Formula  Space group  System  Functional  Displacement of surface oxygen atoms away from the middle of the slab [Å]
Ba$_{2}$InAlO$_{5}$(10$\bar{1}$0)  P6$_{3}$/mmc  outermost layer half a layer of O, subsurface Ba$_{3}$In$_{2}$O$_{2}$, 4 O and Ba$_{2}$Al$_{4}$O$_{4}$  r2SCAN  0.54